Computed values

bare GaN(10-10), surface Ga atom (bonded to 3 N, and to N of the adsorbate; level with the adsorbate-free surface's top heavy atom; Ga-N 1.92 to 1.96 Å, Ga-adsorbate N 1.96 Å) beside intact adsorbed Sn(NMe2)4, coverage 1.01 per nm²; HSE06 ΔSCF on r2SCAN+rVV10 geometries (remark: its lab check passed, but had no case like this; its calibration, in a metal, may not carry over); Ga 2p3/2 core ionization energy (relative to the vacuum level of the surface with no adsorbate, calibrated using one experimental peak) 1121.97 eV
clean β-Ga₂O₃(010) slab, surface Ga atom (bonded to H and 3 O; 0.1 Å above the adsorbate-free surface's top heavy atom) beside the adsorbed product of the step H2 → H* + H* (H2 dissociates at a bond to H), coverage = 0.73/nm2; PBEsol ΔSCF on r2SCAN+rVV10 geometries (remark: its lab check passed, but had no case like this; the surface is metastable, as it has a lower form; its calibration, in a metal, may not carry over; the product may have lower forms); Ga 2p3/2 core ionization energy (relative to the vacuum level of the surface with no adsorbate, calibrated using one experimental peak) 1123.03 eV
bare C54-TiSi2(001), Ga atom (bonded to Si of the surface) of reacted GaCl3 (split into Ga (on Si) and 3 × Cl (on Ti)), coverage 0.64 per nm²; r2SCAN ΔSCF on r2SCAN+rVV10 geometries (remark: its lab check passed, but had no case like this; the thin slab distorts; the surface is metastable, as it has a lower form; its calibration, in a metal, may not carry over; other products may be lower); Ga 2p3/2 binding energy (referenced to the Fermi level, calibrated to one measured line) 1117.16 eV
hydroxylated monoclinic HfO2(-111), with 2.3 terminal OH and 2.3 bridging OH per nm², Ga atom (in GaHO; bonded to O, and to 3 O of the surface) of the adsorbed product of the step O-H* + O-Ga(OH)2* → (O)2Ga(OH)* + H2O (earlier: GaMe3 binds at O-H and loses Me as CH4, then H2O replaces the grafted group's Me with OH, releasing CH4 (twice)), coverage 0.76 per nm²; PBEsol ΔSCF on r2SCAN+rVV10 geometries (remark: its lab check passed, but had no case like this; its calibration, in a metal, may not carry over; the product may have lower forms); Ga 2p3/2 core ionization energy (relative to the vacuum level of the surface with no adsorbate, calibrated using one experimental peak) 1122.74 eV
α-cristobalite SiO2(101) with 4.9 single silanols per nm², Ga atom (bonded to 3 I, and to O of the surface) of intact adsorbed GaI3, coverage 0.61 per nm²; HSE06 ΔSCF on r2SCAN+rVV10 geometries (remark: its lab check passed, but had no case like this; its calibration, in a metal, may not carry over); Ga 2p3/2 core ionization energy (relative to the vacuum level of the surface with no adsorbate, calibrated using one experimental peak) 1124.27 eV
bare GaAs(110), surface Ga atom (bonded to 3 As, and to C of the adsorbate; 0.3 Å below the adsorbate-free surface's top heavy atom) beside intact adsorbed hexafluorobutadiene, coverage 0.74 per nm²; r2SCAN ΔSCF on r2SCAN+rVV10 geometries (remark: its lab check passed, but had no case like this; its calibration, in a metal, may not carry over); Ga 2p3/2 core ionization energy (relative to the vacuum level of the surface with no adsorbate, calibrated using one experimental peak) 1121.69 eV